First-principles data

| formula | symmetry | method | result |
|---|---|---|---|
| CoFe2Ge8Ni | Immm | r²SCAN | D(E) averaged from about 0.4 eV below to about 0.4 eV above EF 0.270 states/eV per atom; spin polarization ratio near the Fermi energy 32.50 %; maximum spin magnetic moment on a single atom 1.066 Bohr magnetons |
| Hg2O8Pd2Pt | C2/m | HSE06 | onset energy of strong light absorption (abs. coeff. 10/μm) 2.633 eV; R(589 nm) 26.07 %; refractive index at 589 nm 3.087; extinction coefficient at 589 nm 0.000; refractive index at 193 nm 1.728; extinction coefficient at 193 nm 2.084 |